First-principles data

amorphous 3:1:2 indium-gallium-zinc oxide, O atom (neighbours Ga at 1.82 Å (which has 4 O), Zn at 1.92 Å (4 O), Zn at 1.94 Å (3 O); 3.19 Å from the defect) at interstitial H (charge -1; as H on metal; nearest metals Zn at 1.6 Å, In at 2.1 Å, Zn at 2.6 Å, Zn at 2.7 Å and Zn at 3.1 Å) by LAK on r2SCAN geometries (remark: such values missed their lab check; a learned potential made the glass; usually not the lowest form at this charge) → C_Q(¹⁷O) 3.69 MHz, EFG asymmetry parameter η 0.81
gas-phase dissociation n-C6H14⁺ → CH3CH2CH2CH2CH2⁺ (rearranged) + CH3, parent molecule: hexane by ωB97M-V//ωB97X-D3(BJ) (remark: not checked against measurements) → ΔE<sub>diss</sub>(0 K) 0.76 eV
amorphous 3:1:1 indium-gallium-zinc oxide, O atom (bonded to 2 In and 2 Zn; 2.76 Å from the defect) at interstitial H (charge -1; as a hydroxyl; nearest metals In at 2.5 Å, Zn at 2.7 Å, In at 2.7 Å, In at 2.8 Å and Zn at 3.1 Å) by r2SCAN meta-GGA (remark: not checked against measurements; a learned potential made the glass; it may ionize in a larger cell; metals trap two of the electrons, and in HSE06 such forms are almost never as stable as charge +1; without the cell's charged background, about 0.2 eV higher per unit of positive charge; with the core hole its sign may differ) → initial-state O 1s core-level shift (CLS) from the mean O binding energy in the defect-free film 0.18 eV, initial-state O 1s core-level binding energy shift relative to the same atom in the defect-free structure 0.12 eV
*CH<sub>2</sub>CC + *O → *CHCC + *OH on Co(0001) by RPBE//rev-vdW-DF2 → E<sub>a</sub> relative to separately adsorbed reactants 1.36 eV
aqueous equilibrium [VOF3(OH)(H2O)]⁻ ⇌ [VO2F3]²⁻ + H2O + H⁺ by PBE0-D3(BJ)/SMD//B3LYP-D4 with 12 explicit outer waters (remark: the same calculation in ωB97M-V/SMD missed its lab check; the method's mean absolute error on like measurements is 2.2 log units) → acid dissociation constant (pKa) at 25 °C -0.8
reaction CF<sub>2</sub>Cl(g) → CF<sub>2</sub>(g) + Cl(g) by CCSD(T)//ωB97X-D3(BJ) (remark: not checked against measurements) → bond dissociation energy at 0 K 1.98 eV
neutral Ge atom interacting with a neutral Hf atom in vacuum, lowest electronic state found, head-on collision, vs. center-of-mass energy by scalar-relativistic ωB97M-V (remark: not checked against measurements) → minimum approach distance at an energy of 300 eV 0.886 Å, minimum approach distance at an energy of 1000 eV 0.662 Å, minimum approach distance at an energy of 3000 eV 0.4854 Å
O vacancy with 2 added H atoms near the amorphous Al<sub>2</sub>O<sub>3</sub>/amorphous InGaZn<sub>4</sub>O<sub>7</sub> interface, a-Al<sub>2</sub>O<sub>3</sub> side of interface 1, d = 0.1 Å by r2SCAN meta-GGA (remark: one site in one model; a nearby site is lower; a lower state of another sort isn't counted; a lower structure may be missing; not checked against measurements) → energy gained by binding 2 separate interstitial H atoms from 4.5 Å into a-Al<sub>2</sub>O<sub>3</sub> (positive if bound), E<sub>F</sub> at the bottom of the a-InGaZn<sub>4</sub>O<sub>7</sub> conduction band -0.74 eV
aqueous complex formation ([Cd(H<sub>2</sub>O)<sub>7</sub>]^2+ + C<sub>3</sub>H<sub>3</sub>N<sub>2</sub>^- = [Cd(C<sub>3</sub>H<sub>4</sub>N<sub>2</sub>)(OH)(H<sub>2</sub>O)<sub>4</sub>]^+ + 2 H<sub>2</sub>O), ligand, in any protonation state: imidazole by ωB97M-V/SMD//B3LYP-D4 with 12 explicit outer waters plus a DLPNO-CCSD(T) correction found without them (remark: the same calculation in ωB97M-V/SMD missed its lab check; the method's mean absolute error on like measurements is 2.3 log units) → log K for binding at 25 °C 11.9
interface model of monoclinic HfO<sub>2</sub>(001) on a-SiO<sub>2</sub>, Si atom (bonded to 4 O at 1.59 to 1.73 Å; 3.2 Å from the defect's centre; 0.9 Å into the amorphous SiO2 from the interface) at an O vacancy (charge +2; 3.5 Å into the amorphous SiO2 from the interface) in a stack by HSE06 ΔSCF (remark: atoms' shifts narrowly missed their lab check; one small model of the interface; includes a wider rearrangement of the stack; atoms move off their sites; the frozen core made Si's shifts 12% too large in test molecules) → change in the same atom's Si 2p binding energy on introducing the defect 1.46 eV
bare AlN(10-10), Si atom (in C3H9Si; bonded to 3 C, and to N of the surface) of reacted SiMe3Cl (split into C3H9Si (on Al and N) and Cl (on Al)), coverage 1.08 per nm² by PBEsol ΔSCF on r2SCAN+rVV10 geometries (remark: not checked against measurements; other products may be lower) → Si 2p3/2 core-level shift with respect to Si bound to 3 C and Cl in gaseous trimethylchlorosilane -1.08 eV
first intermediate in the aqueous cleavage of the Ge-O bond of Ge(OH)3-OH by HCl, 3 further explicit waters, etchant at 1 mol/L, its parts already together, associative path; at this point: adduct by ωB97M-V/SMD//B3LYP-D4 → Wiberg bond index (WBI) for the Ge-O bond to the departing group 0.71, IAO partial charge of the central Ge 1.64 e, IAO atomic charge on the departing O atom -0.83 e, Ge-Cl WBO (newly formed bond) 0.47
hexagonal InN (P6<sub>3</sub>mc), substitutional Si solute on the N site at the (0001) deformation fault (I2), charge state -1 by r2SCAN meta-GGA → Bader charge of Si at the site nearest the fault plane -0.55 e, shortest interatomic distance from Si at the site adjacent to the fault plane (closest site) 2.429 Å, silicon Bader net charge away from the fault (bulk-like site) -0.60 e, Si nearest-neighbour distance far from the fault plane 2.427 Å
amorphous 2:2:1 indium-gallium-zinc oxide, In atom (neighbours O at 2.05, 2.15, 2.26, 2.40 and 2.64 Å; H at 1.72 Å; nearest metal Ga at 3.20 Å; 1.72 Å from the defect) at interstitial H (charge -1; as H on metal; nearest metals In at 1.7 Å, Ga at 2.5 Å, Ga at 2.6 Å, Ga at 3.3 Å and Ga at 3.3 Å) by r2SCAN meta-GGA (remark: such values missed their lab check, which had only other elements; a learned potential made the glass; the structure isn't a minimum in HSE06; usually not the lowest form at this charge) → ¹¹⁵In NMR quadrupolar coupling parameter C_Q -544 MHz, EFG asymmetry parameter η 0.85
amorphous InGaZnO<sub>4</sub> quenched at 3 K/ps, O atom (neighbours Zn at 1.97 Å (which has 4 O), In at 2.17 Å (6 O), Zn at 2.22 Å (5 O), In at 2.26 Å (6 O); 2.48 Å from the defect) with the most spin in its sphere at interstitial H (charge 0; as H on metal; nearest metals Zn at 1.7 Å, Zn at 1.8 Å, Ga at 2.9 Å, Zn at 3.4 Å and Zn at 3.5 Å) by LAK on r2SCAN geometries (remark: a learned potential made the glass; this form is never the stable one in HSE06) → Fermi contact coupling A<sub>iso</sub> of ¹⁷O -43.0 MHz, principal ¹⁷O HFCC (smallest in magnitude) -10.0 MHz, ¹⁷O HFC tensor principal value of intermediate magnitude -10.0 MHz, oxygen-17 principal hyperfine parameter A of largest magnitude -110 MHz
Rh substituted at the Pd position in non-crystalline Pd<sub>80</sub>Si<sub>20</sub>, average over sites by PBEsol on r2SCAN geometries (remark: not checked against measurements; a learned potential made the glass; some hops end in hardly any well; other atoms move most in some hops; some hops don't start from their lowest state; sites were chosen for an easy hop of the host's atom) → barrier to jump into a neighbouring Pd vacancy 0.19 eV
beta-Si<sub>3</sub>N<sub>4</sub> (P6<sub>3</sub>/m), sulfur substituting for nitrogen (S<sub>N</sub>), nitrogen site having 3 silicon neighbours, mean distance 1.73 Å, excess of spin-up over spin-down worth 0 μB at charge +1 and 1 μB at charge 0 by HISS + one-dimensional multiphonon theory with HSE06 coupling (remark: one charge is never the lowest (negative U); one vibration describes it poorly; such values missed their lab check badly, and real capture can be far faster) → direct MPE hole capture cross section at room temperature (initial charge 0) 3.4e-23 cm²
vitreous HfO<sub>2</sub>, reaction Hf-O + NH3 → Hf-NH2 + H-O of one molecule with one Hf-O bond, product of attack at the Hf of one HfO6 unit, on a typical 2.04 Å bond whose leaving O was shared by 3 Hf at 103° and 140° to it by r2SCAN+rVV10 (remark: a learned potential made the glass; other bonds change too; the attacked bond doesn't fully break) → net Bader charge of the hafnium atom under attack 2.60 e, atoms-in-molecules (AIM) net charge of the leaving oxygen -1.36 e, QTAIM charge of the molecule's N atom -1.48 e, partial charge (Bader) on the transferred H 0.63 e
4H-SiC (P6<sub>3</sub>mc), iodine substituting for carbon (I<sub>C</sub>), 4H, hexagonal carbon site, +3 charge state, electron-phonon scattering neglected, isotropic average by r2SCAN + T-matrix and Boltzmann transport (remark: this method missed its lab check on dopants that give free carriers; the defect's scattering is probably a little low) → critical defect density n<sub>c</sub> for a 10% loss of lattice thermal conductivity (LTC) at room temperature 1e+18 cm^-3, critical defect density n<sub>c</sub> for a 50% loss of lattice thermal conductivity (LTC) at room temperature 3.3e+19 cm^-3
gas-to-solid reaction forming one NbSi<sub>2</sub>(s) from NbCl<sub>5</sub>(g) and 9/2 SiH<sub>3</sub>CH<sub>3</sub>(g), with 5/2 SiCl<sub>2</sub>(g), 27/4 H<sub>2</sub>(g) and 9/2 CH<sub>3</sub>(g) as by-products by r2SCAN+rVV10//rev-vdW-DF2 (remark: this method missed its lab check, putting depositions too far uphill) → reaction energy from total electronic energies 11.30 eV, Gibbs free energy change at 200 °C for gaseous reactants and products each at 1 bar 5.36 eV, Gibbs free energy change at 300 °C for gaseous reactants and products each at 1 bar 4.30 eV, Gibbs free energy change at 400 °C for gaseous reactants and products each at 1 bar 3.23 eV
gaseous ZrH2Cl, name: chlorodihydridozirconium by CCSD(T)//ωB97X-D3(BJ) (remark: not checked against measurements; a structure keeps a stray imaginary mode; a ground state's spin is unsure) → AEA 1.03 eV
Ga-Zn-O in the amorphous phase (Ga:Zn at. ratio 1:2), Zn atom (bonded to 4 O; 3.67 Å from the defect) at an O vacancy holding one H (charge +1; as H on metal; the missing O was bonded to 2 Ga and 1 Zn; nearest metals Ga at 1.7 Å, Zn at 2.9 Å, Ga at 3.0 Å, Zn at 3.4 Å and Zn at 3.4 Å) by HSE06 on r2SCAN geometries (remark: such values missed their lab check; a learned potential made the glass) → ⁶⁷Zn NQCC (C_Q) 17.8 MHz
the gas-phase dissociative electron attachment e⁻ + SiOCl → SiCl + O⁻ by ωB97M-V//ωB97X-D3(BJ) (remark: not checked against measurements) → 0 K thermochemical threshold energy 4.08 eV
hexagonal Ru (P6<sub>3</sub>/mmc), free-standing (11-20) nanofilm (thickness 0.41 nm), 3 ML thick by RPBE on rescaled r2SCAN geometries (remark: functionals differ widely on its moments) → N(E<sub>F</sub>) 1.36 states/(eV atom)
Pt (Fm-3m), free-standing 4.07 nm thick (111) film, 18 atomic layers, 300 K, current along [1-21] by PBEsol + non-self-consistent spin-orbit coupling (remark: not checked against measurements) → ballistic conductance per unit width 78.5 G₀/nm, ballistic conductance per unit area 1.50 ×10¹⁵ S/m², area-normalized ballistic conductance relative to bulk 0.843, electrical conductivity normalized to the bulk value for the same constant relaxation time 0.747
gas-phase reaction Al(acac)3 → Al(acac)2 + acac, acac: acetylacetonato by ωB97M(2)//PBE0-D3(BJ) (remark: not checked against measurements; the program warned about an electronic state) → bond strength as the dissociation enthalpy at T = 298 K 466.7 kJ/mol
HCN* dissociation to CN* + H* on the IrAl(110) surface exposing both Al and Ir by RPBE//rev-vdW-DF2 (remark: not checked against measurements) → ΔE<sub>rxn</sub> (species adsorbed separately) -0.59 eV
(Gd, Si)-codoped Hf<sub>0.5</sub>Zr<sub>0.5</sub>O<sub>2</sub> in the antipolar Pbca structure (12.5% and 6.25% cation substitution, respectively, with compensating vacancies at 3.12% of O sites), stress-free, Hf<sub>13</sub>Zr<sub>13</sub>Gd<sub>4</sub>Si<sub>2</sub>O<sub>62</sub> SQS supercell, one configuration by DFT (PBEsol) (remark: not checked against measurements) → smallest of the three pseudocubic lattice parameters 5.068 Å, second-longest pseudocubic lattice parameter 5.103 Å, longest cell edge in the pseudocubic setting 5.201 Å
gaseous Co(tBu-dad)⁺, triplet, cation of: (1,4-di-tert-butyl-1,4-diazabutadiene)cobalt by ωB97X-D3(BJ) → Hirshfeld partial charge on cobalt 0.35 e, Hirshfeld charge on the 1,4-di-tert-butyl-1,4-diazabutadiene ligand 0.65 e, unpaired spin population on cobalt from Hirshfeld analysis 1.96, Hirshfeld spin population on the 1,4-di-tert-butyl-1,4-diazabutadiene ligand 0.04
stage-1 KC<sub>8</sub>, r²SCAN geometry, a < b < c setting by r2SCAN + Boltzmann transport with a constant mean free path (remark: this method missed its lab check; so anisotropic that a polycrystal's value can lie far from the mean) → 295 K Hall concentration (unsigned, from the mean Hall coefficient) 1.10 ×10²² cm⁻³, Hall mobility at 295 K divided by the mean free path in nm 2.87 cm2/V·s
Ir3 cluster adsorbed on monolayer WSe<sub>2</sub>, unreacted adsorbed state by DFT (PBEsol) (remark: the same calculation in r2SCAN+rVV10 missed its lab check; the flat form isn't level) → energy of the heaped or upright form less the flat-lying form -0.48 eV
gas-phase dissociative electron attachment e⁻ + Ir(MeCp)(CO)2 → Ir(CO)2⁻ + MeCp by ωB97M-V//ωB97X-D3(BJ) (remark: not checked against measurements; far from the other functionals) → 0 K thermochemical threshold energy 2.37 eV